At the r2SCAN-D4//rev-vdW-DF2 level, solid Ti(C18H24N2)(NMe2)2 (C18H24N2 has SMILES CC1(C)CC(C)(C)CC(c2ccc[n-]2)(c2ccc[n-]2)C1) (P21/c phase, molecular solid, 4 formula units in each primitive cell) (remark: the same calculation in rev-vdW-DF2 missed its lab check on differences between like compounds) shows an electronic sublimation energy (no vibrational corrections) of 130.7 kJ/mol, a subl. enthalpy (298 K, ΔE_static − 2RT approximation) of 125.8 kJ/mol and a D4 London dispersion contribution to the sublimation energy (no vibrations) of 87.5 kJ/mol.
At the r2SCAN-D4//rev-vdW-DF2 level, the sublimation Ga2(C6H14N3)2(Et)4(s) → Ga2(C6H14N3)2(Et)4(g) (molecular crystal, SG P-1, 1 f.u./primitive cell) (remark: the same calculation in rev-vdW-DF2 missed its lab check on differences between like compounds) shows an electronic sublimation energy (no vibrational corrections) of 147.3 kJ/mol, a subl. enthalpy (298 K, ΔE_static − 2RT approximation) of 142.3 kJ/mol and a D4 London dispersion contribution to the sublimation energy (no vibrations) of 97.1 kJ/mol.
According to rev-vdW-DF2, the reaction (1/2) Ga2(NiPr2)2H4(cr) → GaC6H16N(g) (molecular solid, C2/c, 2 f.u. per primitive cell, assumed isostructural with the aluminum analogue) (remark: this method missed its lab check on differences between like compounds; this functional's sublimation energies depend on the pseudopotentials) has an electronic sublimation energy (no vibrational corrections) of 123.2 kJ/mol and a molar enthalpy of sublimation at T = 298 K of 116.6 kJ/mol.
According to PBE0-D4//rev-vdW-DF2, the sublimation Al2(OtBu)2(Me)2Cl2(s) → Al2(OtBu)2(Me)2Cl2(g) (molecular crystal, space group P21/c, 2 formula units per primitive cell, hypothetical packing copied from the Ga analogue) (remark: the same calculation in rev-vdW-DF2 missed its lab check on differences between like compounds) has an electronic sublimation energy (no vibrational corrections) of 90.6 kJ/mol, a subl. enthalpy (298 K, ΔE_static − 2RT approximation) of 85.6 kJ/mol and a D4 London dispersion contribution to the sublimation energy (no vibrations) of 89.9 kJ/mol.
At the r2SCAN-D4//rev-vdW-DF2 level, solid C8H18Br4Si2 (SMILES CC(C)(C)[Si](Br)(Br)[Si](Br)(Br)C(C)(C)C) (molecular crystal, space group P-1, 1 formula unit per primitive cell) (remark: the same calculation in rev-vdW-DF2 missed its lab check on differences between like compounds) shows an electronic sublimation energy (no vibrational corrections) of 90.2 kJ/mol, a molar enthalpy of sublimation at T = 298 K of 86.3 kJ/mol and a D4 London dispersion contribution to the sublimation energy (no vibrations) of 61.8 kJ/mol.
According to rev-vdW-DF2, the sublimation Ti2(C6H15NSi)2(NMe2)4(s) → Ti2(C6H15NSi)2(NMe2)4(g) (C6H15NSi has SMILES CC[Si]([N-2])(CC)CC) (molecular crystal, space group P21/c, 2 formula units per primitive cell) (remark: this method missed its lab check on differences between like compounds; this functional's sublimation energies depend on the pseudopotentials) has an electronic sublimation energy (no vibrational corrections) of 150.9 kJ/mol, a molar enthalpy of sublimation at T = 298 K of 149.2 kJ/mol, an E_coh (relative to isolated molecules at the in-crystal geometry) of 161.6 kJ/mol and an energy change upon gas-phase geometry optimization of a molecule extracted from the crystal of -10.7 kJ/mol.
According to r2SCAN-D4//rev-vdW-DF2, crystalline Ti(NO3)4 (P21/c phase, molecular solid, 4 formula units in each primitive cell) (remark: the same calculation in rev-vdW-DF2 missed its lab check on differences between like compounds) has an electronic sublimation energy (no vibrational corrections) of 76.2 kJ/mol, a molar enthalpy of sublimation at T = 298 K of 70.9 kJ/mol and a D4 London dispersion contribution to the sublimation energy (no vibrations) of 43.2 kJ/mol.
At the r2SCAN-D4//rev-vdW-DF2 level, solid Rh(C8H12)(C9H7) (C8H12 has SMILES CC1=C(C)C(C)=C1C, C9H7 has SMILES c1cc[c-]2cccc2c1) (molecular crystal, space group P21, 2 formula units per primitive cell, hypothetical packing copied from the Co analogue) (remark: the same calculation in rev-vdW-DF2 missed its lab check on differences between like compounds) shows an electronic sublimation energy (no vibrational corrections) of 95.1 kJ/mol, a molar enthalpy of sublimation at T = 298 K of 89.6 kJ/mol and a D4 London dispersion contribution to the sublimation energy (no vibrations) of 67.3 kJ/mol.
At the rev-vdW-DF2 level, the sublimation Al2(C6H14NO)2(Me)4(s) → Al2(C6H14NO)2(Me)4(g) (C6H14NO has SMILES CNCC(C)(C)C[O-]) (P21/c phase, molecular solid, 2 formula units in each primitive cell) (remark: this method missed its lab check on differences between like compounds; this functional's sublimation energies depend on the pseudopotentials) shows an electronic sublimation energy (no vibrational corrections) of 147.7 kJ/mol, a subl. enthalpy (298 K, ΔE_static − 2RT approximation) of 142.8 kJ/mol, an E_coh (relative to isolated molecules at the in-crystal geometry) of 158.7 kJ/mol and an energy change upon gas-phase geometry optimization of a molecule extracted from the crystal of -10.9 kJ/mol.
At the r2SCAN-D4//rev-vdW-DF2 level, solid Ti(C5H5)2(CH3Se)2 (CH3Se has SMILES C[Se-]) (crystal of discrete molecules, P41212, 4 f.u. per primitive cell) (remark: the same calculation in rev-vdW-DF2 missed its lab check on differences between like compounds) shows an electronic sublimation energy (no vibrational corrections) of 110.9 kJ/mol, a molar enthalpy of sublimation at T = 298 K of 106.5 kJ/mol and a D4 London dispersion contribution to the sublimation energy (no vibrations) of 63.5 kJ/mol.
According to PBE0-D4//rev-vdW-DF2, solid Rh(C16H27)(C2H4)2 (C16H27 has SMILES Cc1c(C(C)C)c(C(C)C)[c-](C)c1C(C)C) (molecular crystal, space group P21/c, 4 formula units per primitive cell) (remark: the same calculation in rev-vdW-DF2 missed its lab check on differences between like compounds) has an electronic sublimation energy (no vibrational corrections) of 95.9 kJ/mol, a subl. enthalpy (298 K, ΔE_static − 2RT approximation) of 91.0 kJ/mol and a D4 London dispersion contribution to the sublimation energy (no vibrations) of 115.7 kJ/mol.
According to rev-vdW-DF2, solid Zr(C8H8F3)2Cl2 (C8H8F3 has SMILES FC(F)(F)CC[c-]1cccc1) (molecular crystal, space group C2/c, 2 formula units per primitive cell) (remark: this method missed its lab check on differences between like compounds; this functional's sublimation energies depend on the pseudopotentials) has an electronic sublimation energy (no vibrational corrections) of 158.2 kJ/mol, a subl. enthalpy (298 K, ΔE_static − 2RT approximation) of 153.2 kJ/mol, an E_coh (relative to isolated molecules at the in-crystal geometry) of 168.3 kJ/mol and an energy change upon gas-phase geometry optimization of a molecule extracted from the crystal of -10.1 kJ/mol.
At the rev-vdW-DF2 level, solid C16H48O2Si8 (SMILES C[Si](C)(C)O[Si]1(C)[Si](C)(C)[Si](C)(C)[Si](C)(O[Si](C)(C)C)[Si](C)(C)[Si]1(C)C) (P21/c phase, molecular solid, 2 formula units in each primitive cell) (remark: this method missed its lab check on differences between like compounds; this functional's sublimation energies depend on the pseudopotentials) shows an electronic sublimation energy (no vibrational corrections) of 137.9 kJ/mol, a subl. enthalpy (298 K, ΔE_static − 2RT approximation) of 132.9 kJ/mol, an E_coh (relative to isolated molecules at the in-crystal geometry) of 145.9 kJ/mol and an energy change upon gas-phase geometry optimization of a molecule extracted from the crystal of -8.1 kJ/mol.
At the r2SCAN-D4//rev-vdW-DF2 level, the sublimation 1/3 Cu3(C5H7N2)3(s) → CuC5H7N2(g) (C5H7N2 has SMILES Cc1cc(C)[n-]n1) (P-1 phase, molecular solid, 2 formula units in each primitive cell) (remark: the same calculation in rev-vdW-DF2 missed its lab check on differences between like compounds) shows an electronic sublimation energy (no vibrational corrections) of 360.7 kJ/mol and a subl. enthalpy (298 K, ΔE_static − 2RT approximation) of 355.8 kJ/mol.
According to PBE0-D4//rev-vdW-DF2, solid Mo(C20H30Si)H2 (C20H30Si has SMILES Cc1c(C)c(C)[c-]([Si](C)(C)[c-]2c(C)c(C)c(C)c2C)c1C) (molecular solid, P-1, 4 f.u. per primitive cell, assumed isostructural with the tungsten analogue) (remark: the same calculation in rev-vdW-DF2 missed its lab check on differences between like compounds) has an electronic sublimation energy (no vibrational corrections) of 115.1 kJ/mol, a subl. enthalpy (298 K, ΔE_static − 2RT approximation) of 110.1 kJ/mol and a D4 London dispersion contribution to the sublimation energy (no vibrations) of 128.8 kJ/mol.
At the rev-vdW-DF2 level, the sublimation 1/2 Ta2(NEt2)4Cl6(s) → TaC8Cl3H20N2(g) (P-1 phase, molecular solid, 2 formula units in each primitive cell) (remark: this method missed its lab check on differences between like compounds; this functional's sublimation energies depend on the pseudopotentials) shows an electronic sublimation energy (no vibrational corrections) of 130.1 kJ/mol and a subl. enthalpy (298 K, ΔE_static − 2RT approximation) of 125.1 kJ/mol.